Calculated properties

an O vacancy near the interface of GeO2 on Ge(001), 2.1 Å into the amorphous GeO2 from interface 1, total charge 0, reaction: Ge-Ge + H2O → Ge-OH + H-Ge by HSE06 hybrid DFT (remark: one path at one site in one model; not checked against measurements) → initial-state energy relative to the isolated neutral site and gas-phase H₂O 0.20 eV, final-state energy, EFS, with the bare neutral site and H₂O in the gas phase as the energy zero 1.05 eV
intact La–O bond near the amorphous La₂O₃/amorphous SiO₂ interface, 0.1 Å into the amorphous SiO2 from interface 1, total charge 0, reaction: La-O + H2O → La-OH + H-O by HISS (remark: one path at one site in one model; the bonds that change differ from those named; not checked against measurements) → initial-state energy relative to the isolated neutral site and gas-phase H₂O -0.61 eV, relative energy of the transition state (zero: separated neutral site and H₂O gas molecule) 2.28 eV, final-state energy, EFS, with the bare neutral site and H₂O in the gas phase as the energy zero 2.08 eV